Computed values

Task: estimate the r2SCAN+rVV10 + harmonic transition-state theory on rescaled rev-vdW-DF2 geometries and vibrations result for inward diffusion of H at the Si/Ti-terminated C54-TiSi2(131) surface (axes a < b < c, 1.4 H atoms/nm², from its most stable site up to 2.15 Å deep to that 2.15 to 4.3 Å deep, no tunneling) (remark: not checked against measurements).
Answer: log10 of the rate constant in s⁻¹ (200 °C) 9.4, log10 of the rate constant in s⁻¹ (300 °C) 10.1 and log10 of the rate constant in s⁻¹ (400 °C) 10.6

Task: estimate the r2SCAN+rVV10 + harmonic transition-state theory on rescaled rev-vdW-DF2 geometries and vibrations result for outward migration of hydrogen at the Rh(211) stepped surface (re-emergence of the weakest-bound H (9.9 nm⁻², 7/cell) from the most stable site up to 2.15 Å under the surface to the most stable surface site, other adatoms remaining on top, no tunneling) (remark: not checked against measurements; the slab may have a lower magnetic state; the saddle leads to a state with another adatom moved).
Answer: log10 of the rate constant in s⁻¹ (200 °C) 10.5, log10 of the rate constant in s⁻¹ (300 °C) 10.9 and log10 of the rate constant in s⁻¹ (400 °C) 11.2

Q: What does rev-vdW-DF2 + harmonic transition-state theory give for inward diffusion of H at the Al/Ru-terminated RuAl(110) surface (the most weakly bound atom of an adsorbed layer of 10.5 H atoms/nm² (8 per cell), with the others left on the surface, from its most stable site on the surface to that up to 2.15 Å deep, no tunneling) (remark: not checked against measurements)?
A: The log10 of the rate constant in s⁻¹ (200 °C) is 2.4, the log10 of the rate constant in s⁻¹ (300 °C) is 4.3 and the log10 of the rate constant in s⁻¹ (400 °C) is 5.6.

Task: estimate the rev-vdW-DF2 + harmonic transition-state theory result for inward diffusion of H at the Mo(100) surface (the most weakly bound atom of an adsorbed layer of 10.1 H atoms/nm² (8 per cell), with the others left on the surface, from its most stable site on the surface to that up to 2.15 Å deep, no tunneling) (remark: not checked against measurements; the saddle leads to a state with another adatom moved).
Answer: log10 of the rate constant in s⁻¹ (200 °C) 1.9, log10 of the rate constant in s⁻¹ (300 °C) 3.8 and log10 of the rate constant in s⁻¹ (400 °C) 5.3